Calculated properties

1. BiSbTe3 in R3m, nanosheet, N = 3 layers: HSE06+D3(BJ) computed energy band gap 0.6 eV
2. Pd3RuPt2Si3 in Amm2: DFT-PBE computed energy band gap 0.0 eV